With r2SCAN, we obtain for foordite SnNb2O6 (-2.4% uniaxial strain along [100]) a first-shell O bond distance (max.) of 2.223 angstrom and an average transverse strain of 0.621 %.